Calculated properties

[r2SCAN+rVV10 shifted to the HSE06 gap] triclinic C16H17NO3S2 (P-1, triclinic): direct absorption onset at α = 1 μm⁻¹ = 3.14 eV, calculated E_onset − Eg = 0.02 eV, direct absorption onset at α = 10 μm⁻¹ = 3.29 eV, α_dir(589 nm) = 0.00 per μm, ideal solar cell efficiency for a 0.5 μm thick absorber with direct absorption only = 3.1 %
[r2SCAN+rVV10] Cu2Pt(NH3)2(CN)6 (P-3m1): EFG tensor eigenvalue Vzz for H = 3.65 ×10²¹ V/m², asymmetry parameter η of the H EFG tensor = 0.10, H NQCC (absolute value) = 0.252 MHz, highest ν_NQR(H) = 0.196 MHz
[r2SCAN+rVV10] C10H10Br4Cl2CuN2 (C2/c): volume = 14.5 Å3/atom
[r2SCAN+rVV10] C6H16N6NiS2 (P-1): elastic constant C44 = 15.0 GPa, elastic constant C55 = 16.4 GPa, elastic constant C66 = 6.2 GPa, elastic constant C14 = 5.0 GPa, elastic constant C15 = -6.2 GPa, elastic constant C16 = -1.7 GPa
[r²SCAN] trigonal Mg7Ag2Ga intermetallic (P3m1, trigonal): Ag 4d electron count per atom (filled states) = 9.9, occupied Ag 4d band centre relative to EF = -5.44 eV, Ga 4s electron count per atom (filled states) = 1.7, occupied Ga 4s band centre relative to EF = -6.44 eV, Ga 4p electron count per atom (filled states) = 3.9, occupied Ga 4p band centre relative to EF = -2.35 eV
[r2SCAN + spin-orbit coupling] monoclinic indium tin bromide In2Sn3Br8 (C2/m, monoclinic): spin splitting of the valence band = 0.00 meV, linear spin-splitting coefficient for holes = 0.00 eV Å, conduction band spin-splitting energy = 0.00 meV, SOC-induced spin-splitting parameter α (conduction band) = 0.00 eV Å
[r²SCAN] cubic Zr6PtBi intermetallic (Pm-3, cubic): distance between nearest zirconium atoms = 2.66 angstrom, minimum zirconium–platinum bond distance d_min = 3.08 angstrom, minimum zirconium–bismuth bond distance d_min = 3.13 angstrom
[r2SCAN+rVV10] triclinic C14H12O4S8 (P-1, triclinic): S 3p electron count per atom (filled states) = 3.8, normalized first moment of the occupied S 3p projected density of states about the VBM = -4.58 eV
[r²SCAN] rhombohedral lanthanum platinum boride La3Pt7B2 (R-3m, rhombohedral): D(EF) with spin-orbit interaction = 0.40 per eV per atom, spin-orbit-corrected cohesive energy E_coh = 5.94 eV/atom
[r2SCAN shifted to the HSE06 gap] cubic SrZr3O4F6 (Fm-3m, cubic): direct absorption onset at α = 10 μm⁻¹ = 7.09 eV, α_dir(589 nm) = 0.00 per μm, ideal solar cell efficiency for a 0.5 μm thick absorber with direct absorption only = 0.0 %
[r²SCAN] rhombohedral Hf3V8Mo intermetallic (R3m, rhombohedral): saturation magnetisation μ_0M_s = 0.21 T, spin polarization P at the Fermi energy = -32 %
[r²SCAN] rhombohedral Ti6WIn intermetallic (R-3m, rhombohedral): EFG tensor eigenvalue Vzz for W = 15.0 ×10²¹ V/m², asymmetry parameter η of the W EFG tensor = 0.00, EFG tensor eigenvalue Vzz for In = 0.50 ×10²¹ V/m², asymmetry parameter η of the In EFG tensor = 0.00, In NQCC (absolute value) = 9.43 MHz, highest ν_NQR(In) = 1.57 MHz
[r²SCAN] tetragonal MnGeOS (P4/nmm, tetragonal): largest magnetic moment from the spin density integrated over an atomic sphere = 3.82 μB
[r²SCAN] tetragonal Ca5CuZn4 intermetallic (P4/mmm, tetragonal): plasma frequency ωp = 5.61 eV, RMS Fermi velocity = 6.59 ×10⁵ m/s, product of resistivity and mean free path = 11.5 ×10⁻¹⁶ Ω m², minimum unscreened plasma frequency = 5.36 eV, largest intraband plasma frequency = 5.73 eV, resistivity scaling figure of merit ρλ for the best axis = 10.8 ×10⁻¹⁶ Ω m²
[r²SCAN] tetragonal Zr2Ni9Ga intermetallic (P4/mmm, tetragonal): elastic constant C11 = 273 GPa, elastic constant C12 = 148 GPa, elastic constant C13 = 155 GPa, elastic constant C33 = 265 GPa, elastic constant C44 = 115 GPa, elastic constant C66 = 104 GPa
[r²SCAN] CsPdH2 (Cmcm): worst-axis resistivity scaling figure of merit ρ0 × λ = 524 ×10⁻¹⁶ Ω m²
[r²SCAN] hexagonal BaZrGe3O9 (P-6c2, hexagonal): EFG tensor eigenvalue Vzz for Ba = 12.5 ×10²¹ V/m², asymmetry parameter η of the Ba EFG tensor = 0.00, Ba NQCC (absolute value) = 71.5 MHz, highest ν_NQR(Ba) = 35.7 MHz, EFG tensor eigenvalue Vzz for Zr = -0.39 ×10²¹ V/m², asymmetry parameter η of the Zr EFG tensor = 0.00
[r2SCAN shifted to the HSE06 gap] monoclinic LiY3Si2O8F2 (C2/c, monoclinic): refractive index in the long-wavelength limit = 1.72, ε∞ = 2.96, refractive index at a wavelength of 589 nm = 1.74, long-wavelength Δn = 0.026, 589 nm birefringence = 0.028, Abbe value = 68
[r²SCAN] tetragonal Cu2GeF6 (P42/mnm, tetragonal): Ge NQCC (absolute value) = 2.18 MHz, highest ν_NQR(Ge) = 0.362 MHz
[r²SCAN] cubic LaYMgAg intermetallic (F-43m, cubic): spectral reflectance R(λ) at 450 nm = 47 %, spectral reflectance R(λ) at 550 nm = 47 %, spectral reflectance R(λ) at 633 nm = 50 %, spectral reflectance R(λ) at 650 nm = 54 %
[r²SCAN] orthorhombic Ti3NbZn2 intermetallic (Cmmm, orthorhombic): Ti 3d electron count per atom (filled states) = 3.0, occupied Ti 3d band centre relative to EF = -1.24 eV, Nb 4d electron count per atom (filled states) = 4.7, occupied Nb 4d band centre relative to EF = -1.42 eV, Zn 3d electron count per atom (filled states) = 9.9, occupied Zn 3d band centre relative to EF = -7.09 eV
[r2SCAN+U] CuCrTaO6 (P42nm): minimum chromium–oxygen bond distance d_min = 1.87 angstrom, minimum tantalum–oxygen bond distance d_min = 1.95 angstrom, minimum copper–oxygen bond distance d_min = 1.96 angstrom
[r²SCAN] tetragonal NaIrIn5 intermetallic (P4/mmm, tetragonal): ⟨ε2^inter⟩ (800–2500 nm) = 37
[r²SCAN] tetragonal magnesium nickel rhodium boride MgNiRh2B (P4/mmm, tetragonal): formation enthalpy = -0.40 eV/atom